First-principles data

alpha-Al2O3, substitutional C impurity at the Al site paired with a substitutional Zn impurity at the Al site, charge +2, spin 1, about C1 symmetry, nucleus: O with 3 Al at 1.79 to 1.88 Å, 2.51 Å from the atom with the most spin | r2SCAN on HSE06 geometries (remark: in a test radical the isotropic part was over 25% off the all-electron value) | isotropic ¹⁷O hyperfine coupling a: -12.0 MHz | axial ¹⁷O hyperfine coupling b (A∥ = a + 2b): -6.77 MHz